Computed values

* Hf(N(CH3)2)3N adsorbed on Hf/N-terminated HfN(100): rev-vdW-DF2 (remark: the program warned about an electronic state) shortest adsorbate-to-substrate Hf–N bond distance 2.44 Å, nearest-neighbor distance from adsorbate Hf to surface Hf 3.09 Å, shortest adsorbate-to-substrate N–Hf bond distance 1.98 Å, longest intra-adsorbate Hf-N bond length 2.32 Å, longest intra-adsorbate C-N bond length 1.48 Å
* HfI4 adsorbed on amorphous Si3N4 with 4.3 NH2 and 4.3 NH per nm², coverage 0.86 per nm², intact: r2SCAN+rVV10 (remark: one small patch, and a learned potential made the glass; the surface is metastable, as it has a lower form; at best metastable, as a reacted form is lower in r2SCAN+rVV10) shortest Hf(adsorbate)-N(surface) bond length 2.33 Å, shortest donor-H-to-acceptor distance in N-H···I hydrogen bonds from the surface 2.76 Å, largest change in hafnium-iodine bond length on adsorption 0.211 Å
* HfCl$_{4}$ adsorbed on TiN(111) terminated by a NH monolayer that continues the N sublattice, molecularly adsorbed at 1.08 per nm²: r2SCAN+rVV10 (remark: an idealized termination) shortest Hf(adsorbate)-N(surface) bond length 2.28 Å, shortest donor-H-to-acceptor distance in N-H···Cl hydrogen bonds from the surface 2.25 Å, largest change in hafnium-chlorine bond length on adsorption 0.178 Å
* Hf(NEtMe)4 adsorbed on bare cubic TaN(100), distorted, molecularly adsorbed at 0.65 per nm²: rev-vdW-DF2 (remark: the thin slab distorts; the surface is metastable, as it has a lower form) shortest Hf(adsorbate)-N(surface) bond length 2.11 Å